Computed values

Compound; Symmetry; Case; Theory; Remark; Result
TiSi2O6; C2; -0.8% biaxial strain in the (001) plane; GGA-PBEsol; -; atomic volume 14.5 Å^3/atom
Cd3S2Se; P3m1; -; Stillinger-Weber (force field); without LO-TO splitting; highest Γ-point phonon frequency 372 cm⁻¹
Ga6TeSe2S3; -; sheet, -1.6% uniaxial strain along a shortest lattice vector; optB88-vdW; doubtful; ionization potential 5.93 eV
GeRb2S3; C2/m; -1% (100) biaxial strain; GGA-PBE; -; "first-shell S bond distance (max.) 2.320 Å; ε⊥ (normal to the (100) plane) 0.498 %"
CHf4N4Zr; R3m; -; PET-MAD-S 1.6 (machine-learned potential); without LO-TO splitting; highest Γ-point phonon frequency 596 cm⁻¹
ScInN2; R-3m; +2% biaxial strain in the (10-10) plane; HSE; -; calculated direct band gap 3.075 eV
CPbSiSn; P3m1; -; GGA-PBE; -; "mean density of states in a window of roughly ±0.2 eV centred on EF 0.309 states/eV per atom; average vF 7.835 10⁵ m/s"
Ba3Bi6Mn4Sb2; Pbam; -; GGA-PBE; -; atomic volume 32.0 Å^3/atom
CrFeB8; P2/m; -; MACE-MPA-0 (machine-learned potential); -; lowest ω_opt(Γ) (< 0 if imaginary) 226.8 cm⁻¹
wurtzite BP; P63mc; -; SevenNet-l3i5 (machine-learned potential); -; energy relative to zinc blende 4.12 meV atom⁻¹
AlInO3; R3c; -; DFT-LDA; -; conduction-band effective mass 0.28 m_0
Mo3S6Se2Ta; Pm; -2% (001) biaxial strain; PBE+D3(BJ); -; "energy difference ΔE with respect to the unstrained lattice 12.06 meV atom⁻¹; mean in-plane stress (negative in compression) -5.475 GPa"
Al3GaN4; P-43m; +5.4% [001]/[110] shear strain; GGA-PBE; -; conduction-band effective mass 0.43 m_0
AuHO2; -; freestanding sheet; GGA-PBE; -; lowest ω_opt(Γ) (< 0 if imaginary) 229.6 cm⁻¹
CrTiCN; Cm; -; MACE-MPA-0 (machine-learned potential); -; "Voigt–Reuss–Hill shear modulus 130.6 GPa; Young's modulus E in the Hill approximation 329.4 GPa; Hill-averaged Poisson ratio 0.261; polycrystalline longitudinal elastic wave velocity vl 8.220 km/s; transverse sound velocity vt of the polycrystalline aggregate 4.677 km/s; Debye temperature from elastic wave velocities 751.1 K"
L10 CoPt; -; AFM stacking of FM (001) layers; rSCAN; doubtful: it includes the strain energy of another functional's geometry; energy difference ΔE relative to the calculation started from ferromagnetic (FM) order 26.72 meV per Co atom